WC gives ZrTa3Nb4 (P4/mmm) (remark: doubtful: it includes the strain energy of another functional's geometry) an energy of formation of 0.04 eV per atom.

PET-OMAD-S (machine-learned potential) gives TaV3C2N2 (P3m1) an energy of formation of -0.78 eV per atom.

TPSS predicts that tetragonal V4WRu (P4/mmm) has an energy of formation of -0.22 eV per atom.

r2SCAN meta-GGA gives rhombohedral Ga5Al2PAs6 (R3m) an energy of formation of -0.51 eV per atom.

r2SCAN meta-GGA gives HfPtNiCu (F-43m) an energy of formation of -0.54 eV per atom.

DFT (PBEsol) predicts that tetragonal Mg2PbSe4 (I-42m) has an energy of formation of -0.66 eV per atom.

optB86b-vdW predicts that B19′ TiPd (remark: doubtful: it includes the strain energy of another functional's geometry) has an energy of formation of -0.55 eV per atom.

WC gives orthorhombic MgPd2Zn (Cmmm) (remark: doubtful: it includes the strain energy of another functional's geometry) an energy of formation of -0.65 eV per atom.

rVV10 gives monoclinic Mo3S4SeTe (Cm) an energy of formation of -0.77 eV per atom.

r2SCAN meta-GGA gives tetragonal Zn2PSe4 (I-42m) an energy of formation of -0.36 eV per atom.

MACE-MPA-0 (machine-learned potential) predicts that trigonal PdAuAgIn2 (P3m1) has an energy of formation of -0.22 eV per atom.

DFT-LDA predicts that tetragonal SrCu2SiS4 (I-42m) (remark: doubtful: it includes the strain energy of another functional's geometry) has an energy of formation of -0.99 eV per atom.

DFT (PBEsol) gives trigonal TiNb2AlC2 (P3m1) an energy of formation of -0.72 eV per atom.

rev-vdW-DF2 gives trigonal TiSn3S4Se4 (P3m1) (remark: doubtful: it includes the strain energy of another functional's geometry) an energy of formation of -0.60 eV per atom.

r2SCAN meta-GGA predicts that HfPdSi (Pnma) has an energy of formation of -0.99 eV per atom.

DFT (PBEsol) gives tetragonal WZrTa2Ge2 (I4mm) an energy of formation of -0.26 eV per atom.

PET-OMAD-S (machine-learned potential) predicts that orthorhombic Mg4HgSeTe4 (Imm2) has an energy of formation of -0.72 eV per atom.

HSE06 hybrid DFT predicts that rhombohedral Rb4CdP2 (R-3m) has an energy of formation of -0.35 eV per atom.

DFT (PBEsol) predicts that hexagonal CaLuS2 (P6_3/mmc) has an energy of formation of -2.06 eV per atom.

PET-OMat-S (machine-learned potential) gives In4Al2NSb5 (Pm) an energy of formation of 0.02 eV per atom.

HSE06 hybrid DFT gives tetragonal Ca2RuRhGe2 (P-4m2) (remark: doubtful: it includes the strain energy of another functional's geometry) an energy of formation of -0.77 eV per atom.

RPA@r2SCAN gives IrGe2 (Fm-3m) an energy of formation of -0.16 eV per atom.

r2SCAN meta-GGA predicts that trigonal Pb5SnS5Te (P3m1) has an energy of formation of -0.55 eV per atom.

DFT (PBEsol) predicts that Hf2SnGeO8 (C222) has an energy of formation of -2.55 eV per atom.